First-principles data

Compound; System; Theory; Remark; net per-cycle Mo growth at 100 °C [atoms/nm²]
thermal ALD of Mo on Mo(110) from MoF6, then HCHO; doses: 10 Pa for 2 s then 100 Pa for 10 s, with 5 s purges; a mean-field microkinetic model on optB88-vdW//rev-vdW-DF2 (worse than guessing on published processes); "this model missed its lab check; saturation is unsure, as dense layers rebuild the surface; no growth of Mo, with solid MoF3 favoured; that may be false, as this functional puts deposition too far uphill"; 0.00